DFT results

Formula & Space group & Case & Functional & Remark & Result \\
\hline
ordered Mg$_{0.5}$Zn$_{0.5}$Se & P-4m2, no. 115 & lanthanum-on-zinc substitution (LaZn), ordered alloy & r2SCAN+rVV10 with HSE06 band edges & a further charge may be stable; this method missed its lab check & most positive stable charge state 1 e; lowest thermodynamically stable charge state 0.00 e \\
diffusion of the pair of substitutional P and a vacancy on Si sites in bulk C11b WSi2 & - & - & DFT (r2SCAN) & not checked against measurements & migration energy (E$_{m}$) 0.98 eV \\
Pd 3-atom cluster supported on TiN(111) with a complete F layer occupying the next layer of N sites & - & - & r2SCAN+rVV10 & an idealized termination; this method missed its lab check; reactions weren't searched for, so a lower one may exist & energy of the surface-bond-breaking configuration relative to the lowest-energy intact configuration -1.26 eV \\
4H-SiC & P63mc & S on C's site next to vanadium (V, which isn't a vacancy) on Si's site, 4H polytype, charge +2, spin 1/2, on the quasi-cubic site of C and the quasi-cubic site of Si, about Cs symmetry, nucleus: Si with 4 C at 1.86 to 1.90 Å, 3.23 Å from the atom with the most spin, mean of 2 alike & DD-PBE0 on HSE06 geometries & the isotropic part lacks core polarization & ²⁹Si Fermi contact term -6.32 MHz; silicon-29 dipolar hyperfine coupling constant (A∥ − A$_{iso}$)/2 -0.72 MHz \\
Al7 B1 N8 & Cm, no. 8 & magnesium-on-boron substitution (MgB), ordered alloy & DD-RSH-CAM & this method missed its lab check & donor level (+/0) above E$_{v}$ 0.24 eV; donor level (+/0) below E$_{c}$ 5.65 eV \\
dissociation of adsorbed CHCHCCHC into adsorbed CHCHCCH and adsorbed carbon on the Mo/Si-terminated tetragonal MoSi$_{2}$(110) surface & - & - & harmonic transition-state theory on RPBE//rev-vdW-DF2 & - & log10(k$_{f}$/s⁻¹) at 200 °C -1.0; log10(k$_{f}$/s⁻¹) at 300 °C 1.5; log10(k$_{f}$/s⁻¹) at 400 °C 3.2; log₁₀(k_−1/s⁻¹), reverse step, per site with θ = 1 for each reacting adsorbate, T = 300 °C 1.4 \\
wurtzite GaN & P63mc & B on Ga's site next to interstitial Li, charge +1, Cs symmetry, local vibrational mode: the 5th highest of 9, in a phonon gap & DFT (r2SCAN) & its lab check passed, but had no case like this & harmonic frequency shift on replacing the defect's ⁷Li with ⁶Li 12.2 cm⁻¹; harmonic vibrational frequency shift on substituting ¹⁰B for the defect's ¹¹B 0.4 cm⁻¹ \\
a-InGaZnO (In:Ga:Zn = 1:2:1) & - & H atom (neighbours Ga at 1.65 Å (which has 3 O), Ga at 1.80 Å (4 O); nearest O at 2.61 and 2.64 Å) at an O vacancy holding one H (charge -1; as H on metal; the missing O was bonded to 1 In and 2 Ga; nearest metals Ga at 1.9 Å, Ga at 1.9 Å, Zn at 3.0 Å, Ga at 3.1 Å and Ga at 3.2 Å) & LAK on r2SCAN geometries & such values missed their lab check, which had only other elements; a learned potential made the glass; it may ionize in a larger cell; metals trap two of the electrons, and in HSE06 such forms are almost never as stable as charge +1; includes a lasting rearrangement of the glass & C_Q (e²qQ/h) of ²H 0.079 MHz; asymmetry parameter η of the electric field gradient tensor 0.29 \\
Ti(OiPr)4 adsorbed on hydroxylated bixbyite In2O3(111), with 3.4 bridging OH per nm² & - & molecular adsorption, coverage 0.56 nm⁻² & HSE06-D3//r2SCAN+rVV10 & not checked against measurements & adsorption energy, negative when adsorption is favourable -2.49 eV \\
bare m-ZrO$_{2}$(-111) surface & - & surface O atom (bonded to 2 Zr, and to Si of the adsorbate; level with the adsorbate-free surface's top heavy atom) beside intact adsorbed trisilylamine, coverage = 0.75/nm2 & r2SCAN+rVV10 & at best metastable, as a reacted form is lower & min. O-Zr bond distance 2.09 Å; d$_{max}$(O–Zr) 2.20 Å; O(surface)-Si(adsorbate) bond distance 1.72 Å \\
O diffusion along the Σ13 (510)[001] symmetric tilt grain boundary in fcc Cu & - & - & DFT (r2SCAN) & this method missed its lab check & energy of the segregated solute minus that at its most stable site in bulk Cu -1.34 eV \\
zirconium trialuminide (Al$_{3}$Zr) & I4/mmm, no. 139 & freestanding 0.71-nm-thick (110)-oriented thin film, D0₂₃ structure, 5 atomic layers, Al-terminated on both faces, 300 K, current along [1-1-1] & PBEsol + non-self-consistent spin-orbit coupling on rescaled r2SCAN geometries & not checked against measurements & width-normalized ballistic conductance at ΔE$_{F}$ = -0.2 eV 4.91 G₀/nm; width-normalized ballistic conductance at ΔE$_{F}$ = -0.1 eV 4.94 G₀/nm; width-normalized ballistic conductance at ΔE$_{F}$ = +0.1 eV 3.89 G₀/nm; width-normalized ballistic conductance at ΔE$_{F}$ = +0.2 eV 3.31 G₀/nm \\